| crystal | system | theory | minimum optical phonon frequency ω_min at the Γ point (imaginary modes negative) [cm^-1] |
|---|---|---|---|
| B2 AlCo | shear strain of +3% between the [001] and [110] directions | HSEsol | 327.9 |